compound & case & method & remark & result \\
\hline
single Cl-for-W substitution 5.1 Å under the terminating Si plane of tetragonal WSi2(112) & Cl relaxes off the site & BEEF-vdW on rescaled rev-vdW-DF2 geometries & the same calculation in rev-vdW-DF2 missed its lab check on pure metals & formation energy of substitutional Cl on the W site relative to HCl(g) − 1/2 H2(g) and W(s) 6.46 eV \\
substitutional Br at a site 4.1 Å below the Cu(111) surface & - & BEEF-vdW on rescaled rev-vdW-DF2 geometries & the same calculation in rev-vdW-DF2 missed its lab check on pure metals & formation energy of substitutional Br on the Cu site relative to HBr(g) − 1/2 H2(g) and Cu(s) 2.29 eV \\
substitutional Zn at a site 2.2 Å below the Ir(111) surface & - & BEEF-vdW on rescaled rev-vdW-DF2 geometries & the same calculation in rev-vdW-DF2 missed its lab check on pure metals & reaction energy ΔE for host + Zn(s) → Zn-substituted host + Ir(s) -0.26 eV; impurity segregation energy, E(this site) − E(same site type 4.4 Å deep) -0.40 eV \\
Ir substituting for one Ti atom at a depth of 4.7 Å in Si-terminated C54 TiSi2(111) & axes a < b < c & rev-vdW-DF2 & this method missed its lab check on pure metals; the clean surface is partly reconstructed & reaction energy ΔE for host + Ir(s) → Ir-substituted host + Ti(s) 1.02 eV \\
In_Al in γ-TiAl(110) (Al termination, depth 2.7 Å) & indices of the four-atom cell & RPBE on rescaled rev-vdW-DF2 geometries & the same calculation in rev-vdW-DF2 missed its lab check on pure metals & E_subst for In replacing Al, with μ(In) = E(InH3, gas) − (3/2)E(H2, gas) and μ(Al) = E(solid Al) per atom -1.01 eV; impurity segregation energy, E(this site) − E(same site type 5.5 Å deep) -0.02 eV \\
single In_Al defect 4.0 Å beneath the Al-terminated Al3Ti(110) surface & - & rev-vdW-DF2 & this method missed its lab check on pure metals; not fully relaxed & E_subst for In replacing Al, with μ(In) = E(InH3, gas) − (3/2)E(H2, gas) and μ(Al) = E(solid Al) per atom -1.24 eV \\
substitutional Ge at the Co site 4.1 Å below the Al/Co-terminated CoAl(110) surface & - & BEEF-vdW on rescaled rev-vdW-DF2 geometries & the same calculation in rev-vdW-DF2 missed its lab check on pure metals & substitution energy of Ge for Co relative to solid Ge and ferromagnetic bulk Co 2.74 eV \\
Rh substituted at the Ta position in non-crystalline TaB2 & mean over sites & PBEsol on r²SCAN geometries & not checked against measurements; a learned potential made the glass & energy of substitution with Rh and Ta chemical potentials taken from the bulk elements 1.19 eV \\